Compound & Symmetry & System & Functional & Average bond length from Rb to its 8 closest atoms [Å] \\
\hline
CsRbCu2S4 & Amm2 & 3 + 3 superlattice & DFT-r2SCAN & 3.573 \\